Simulation summary

1. TiSi2 in Fddd, interstitial F, another low site, F next to 2 Si and 1 Ti, host Si displaced off the lattice sites, 1.14 Å from the nearest ideal Si site: r2SCAN (remark: not checked against measurements) relative energy (above r2SCAN's most stable site, which has F next to 1 Si and 2 Ti, host Si displaced off the lattice sites; without zero-point energy) 0.00 eV